Calculated properties

When S replacing O near the interface of amorphous HfO2 on a single MoS2 layer (site in the amorphous HfO2 film, 1.4 Å off interface 2, CN = 4 (Hf)) is calculated with TASK (remark: one site in one model; shallow levels aren't counted; includes a wider rearrangement of the stack), the stable defect charge at E_F = E_V of 1L-MoS2 is 2 e and the charge state with the lowest formation energy for E_F at the CBM of ML MoS2 is 0.00 e. We ran HSE06+D3(BJ) on an O dangling bond with a single Si back neighbor near the interface of an amorphous SiO2 film on monolayer MoS2 (2.4 Å from interface 2 on the amorphous SiO2 side) (remark: one site in one model; shallow levels aren't counted) and found that its stable defect charge at E_F = E_V of 1L-MoS2 is 0.00 e and its charge state with the lowest formation energy for E_F at the CBM of ML MoS2 is -1 e.